Computed values

We ran HISS on the (11-20) surface of CsKCd2Sb2 [P-3m1] (7.2 Å film) and found that its computed bandgap energy is 1.2 eV.

When Ir substituting for Co (next to 12 Co) in Co7Ni [Fm-3m] (14.3% Ir) is calculated with r2SCAN+rVV10, the N(E) within ~0.4 eV of EF is 0.861 states/eV per atom, the spin polarization ratio near the Fermi energy is -65.18 %, the net spin magnetic moment per cell is 13.11 Bohr magnetons and the maximum local spin moment is 2.021 Bohr magnetons.

When the (100) face of CaAg4Zn2 [I4/mmm, no. 139] (t_film = 10.4 Å) is calculated with HISS, the computed bandgap energy is 0.0 eV.

When the (100) face of CsGdTe4 [P4/nbm, no. 125] (t_film = 13.5 Å) is calculated with PBEsol, the net spin moment is 1.2 μB per atom.

When a two-dimensional (2D) nanosheet of ordered SnS1.5Te0.5 is calculated with HISS, the IP is 6.7 eV.

We ran r²SCAN on YMn2PN [Cmcm, no. 63] and found that its computed bandgap energy is 0.0 eV.

When a neutral Ga-on-Se antisite in BaCu2GaSe4 [I-42m, no. 121] (32-atom host supercell, chemical potentials taken from the elemental phases) is calculated with SevenNet-l3i5 (machine-learned potential), the formation enthalpy is 1.2 eV.

When the (10-10) surface of Pb3SnS4 [R-3m] (6.0 Å film) is calculated with HSE06, the electron affinity (EA) is 4.1 eV.

When Mo3Co5 [Cmmm, no. 65] is calculated with optB88-vdW, the computed bandgap energy is 0.0 eV.

We ran PET-MAD-S 1.6 (machine-learned potential) on TiV3C2P2 [P3m1, no. 156] and found that its lowest zone-center optical phonon frequency (negative if imaginary) is 164.4 cm^-1.

We ran HSE06 on Bi substituting for Te in AuSbTe [C2/c] (1 in 12) and found that its computed largest energy gap near the Fermi level is 0.280 eV and its computed HOMO-LUMO energy gap ΔEHL is 0.000 eV.

We ran LAK on a neutral Hg-on-Te antisite (site 5 of 6) in Mg3Cd2HgTe6 [Cm, no. 8] (36-atom host supercell, chemical potentials taken from the elemental phases) (remark: doubtful: it includes the strain energy of another functional's geometry) and found that its formation enthalpy is 2.2 eV.

When Pt3SSe2Te3 [Cm, no. 8] is calculated with OFR2, the N(E) within ~0.2 eV of EF is 0.281 states/eV per atom.

When Nb4GeC2Sb [P-6m2, no. 187] is calculated with r2SCAN+rVV10, the N(E) within ~0.4 eV of EF is 0.435 states/eV per atom.

We ran PBEsol on the (100) surface of Mg6RhAg [I4/mmm] (6.8 Å film) (remark: doubtful) and found that its N(E) within ~0.2 eV of EF is 0.357 states/eV per atom.

When the (001) face of Co2Ni [I41/amd, no. 141] (t_film = 10.3 Å) is calculated with r²SCAN, the vacuum work function is 4.5 eV.

We ran PBEsol on Pb5SSe2Te2 [C2/m, no. 12] (remark: doubtful: it relaxed to a cell whose proportions differ from the given one's by over 8%) and found that its conduction-band effective mass is 0.12 mₑ.

We ran LDA on P substituting for Te in In3SbTe2 [P-3m1] (1 in 8) (remark: doubtful: it includes the strain energy of another functional's geometry) and found that its ΔE_sub is 0.8 eV.

When Ta substituting for Zr in SrZrTeO6 [P312] (1 in 6) is calculated with HSE06 (remark: doubtful), the net spin magnetic moment per cell is 0.500 Bohr magnetons and the maximum local spin moment is 0.170 Bohr magnetons.

When Mg2Pb2Se3Te [P1, no. 1] is calculated with HISS+SOC, the computed minimum direct band gap is 1.331 eV.

When a neutral Au-on-Sc antisite (site 2 of 2) in ScAuGa [P-6m2, no. 187] (36 atoms/cell) is calculated with HSE06, the N(E) within ~0.4 eV of EF is 0.341 states/eV per atom.

We ran r²SCAN on the (11-20) face of RbPtO6I [P312, no. 149] (t_film = 7.8 Å) and found that its computed bandgap energy is 1.1 eV.

When HfCrRuAl [F-43m, no. 216] is calculated with TM, the maximum local spin moment is 2.879 Bohr magnetons.

When the (110) face of Pd4P [I41/a, no. 88] (t_film = 5.4 Å) is calculated with HSE06, the N(E) within ~0.2 eV of EF is 0.271 states/eV per atom.